The (100) surface of SrRuSi3 in I4mm (8.4 Å film) was studied in DFT (PBEsol), where its density of states within about 0.2 eV of the Fermi energy equals 0.546 states/eV per atom. monoclinic MgBi2 in C2/m, no. 12 was studied in rVV10, where its density of states within about 0.2 eV of the Fermi energy equals 0.417 states/eV per atom. a (10-10)-oriented hexagonal Zr3NiCu2Al3 surface in P-62m, no. 189 (16.9 Å thick layer) was studied in DFT (r2SCAN), where its density of states within about 0.2 eV of the Fermi energy equals 0.557 states/eV per atom. Within DFT (PBEsol), a (100) surface slab of LaAu3Al3 (~9 Å thick, indexed on the ordered crystal's axes, outermost Al replaced by Tl) is found to have a density of states within about 0.2 eV of the Fermi energy of 0.585 states/eV per atom.